First-principles data

With r²SCAN+SOC, we obtain for Fr2GeCl4 (space group I4/mmm) a ΔHf of -1.68 eV atom⁻¹.
With DFT (PBEsol), we obtain for AuCuIn4 (space group P4/mmm, No. 123) an average volume per atom of 21.9 A^3/atom.
Calculations on ordered Cu2Sn0.5Ge0.5S3 (space group Cm, No. 8) with HSE06 hybrid DFT yield a ΔHf of -0.43 eV atom⁻¹.
In the lab, CaGeO3 (perovskite, Pnma) shows a static permittivity of 25 (approximate, decompressed high-pressure phase, infrared reflectivity). With DFT (PBEsol), we obtain for CaGeO3 perovskite (space group Pnma) (-0.5% uniaxial strain along [001]) a static dielectric constant κ of 19.1.